Simulation summary

compound, symmetry, theory, remark, mean bond length between the Y site and its 6 nearest neighbours [Å]
Ca2YRuO6, "C2/m, No. 12", HSE06, not the ground state, 2.215